{"formula": "ZrNiCuAl", "sg": "F4̄3m, cubic", "case": "-0.75% equibiaxial strain in (001)", "xc": "MACE-MPA-0 (machine-learned potential)", "lowest optical-branch frequency at the BZ center (negative for an imaginary mode) [cm-1]": 122.3}
{"formula": "Mg₂Cd₃Te₅", "sg": "R3̄m, rhombohedral", "xc": "AM05", "DOS near EF (about ±0.2 eV) [states/eV per atom]": 0.351}
{"formula": "TiVAlN", "sg": "P6̄m2, hexagonal", "case": "keeping the TiTaAlN lattice", "xc": "MS-B86bl", "DOS near EF (about ±0.2 eV) [states/eV per atom]": 0.705}
{"formula": "AuGe", "sg": "P6₃/mmc, hexagonal", "xc": "MACE-MPA-0 (machine-learned potential)", "remark": "without LO-TO splitting", "highest optical phonon frequency at Γ [cm-1]": 149}
{"formula": "Sc₅AgS₈", "sg": "F4̄3m, cubic", "xc": "DFT-r2SCAN", "lattice parameter along the a axis [Å]": 10.73, "mass density [g/cc]": 3.168, "average nearest-neighbor distance [Å]": 2.497}
{"formula": "Cd₃HgZn₂Se₆", "sg": "P3m1, trigonal", "xc": "PET-OMat-S (machine-learned potential)", "compression modulus [GPa]": 47}
{"formula": "In4P3Sb", "sg": "R3m", "case": "on the lattice of In4As3Sb", "xc": "DFT-HSE06", "computed band gap Eg [eV]": 0.00}
{"formula": "SrPdAuSi₂", "sg": "I4̄m2, tetragonal", "case": "+2.4% strain along [110], no Poisson relaxation", "xc": "vdW-DF2", "computed band gap Eg [eV]": 0.00}